Computed values

Task: estimate the HSE06 result for chlorine substituting for oxygen in amorphous InGaZnO4 with a low density of 5.24 g/cm³ (at an O site with original bond lengths of 1.81 and 1.86 Å (Ga–O) and 2.00 Å (Zn–O), EF at the CBM, relative to ½Cl2 and ½O2) (remark: a learned potential made the glass; not checked against measurements; one site in one model).
Answer: E_f (q = +1) 1.65 eV

Q: What does RPBE//rev-vdW-DF2 give for C2 adsorbed on the Si-precovered (13.7 nm⁻²), Co/Si-terminated (100) surface of CoSi (1.17 nm² of surface per periodic cell) (remark: the same calculation in rev-vdW-DF2 missed its lab check on clean surfaces; the surface itself rearranges; the layer rearranges into a higher form than its reference, and a lower one may exist)?
A: The ΔE_form (ref. CH4(g) and H2(g)) is 4.83 eV and the ΔE_ads relative to the clean surface (positive = weaker adsorption) is 0.30 eV.